Simulation summary

transition state of the gas-phase ligand exchange Ru(CH2CHCH2)2(cod) + BH3 → RuH(CH2CHCH2)(cod) + BH2CH2CHCH2, singlet path, step 1 of 2; cod: 1,5-cyclooctadiene by ωB97X-D3(BJ) -> Ru-C distance (bond that the reaction breaks) 2.21 Å, Ru-C Mayer bond order (bond that the reaction breaks) 1.36, B-H distance (bond that the reaction breaks) 1.20 Å, B-H Mayer bond order (bond that the reaction breaks) 0.92, Ru-H distance (bond that the reaction forms) 2.87 Å, Ru-H Mayer bond order (bond that the reaction forms) 0.00
transition state of the gas-phase reaction RuCp2 + Si(NH2)(OSiH3)3 → Ru(NH2)Cp + Si(OSiH3)3(cyclo[CHCHCHCHCH]), singlet path, step 1 of 2; second reactant: a molecular model of an amino group on oxide; surface modeled: silicon oxynitride by ωB97X-D3(BJ) (remark: another of the model's groups binds in the highest saddle, which may lie too low) -> Ru-C distance (bond that the reaction breaks) 2.16 Å, Ru-C Mayer bond order (bond that the reaction breaks) 1.29, Si-N distance (bond that the reaction breaks) 1.81 Å, Si-N Mayer bond order (bond that the reaction breaks) 0.96, Ru-N distance (bond that the reaction forms) 2.14 Å, Ru-N Mayer bond order (bond that the reaction forms) 0.46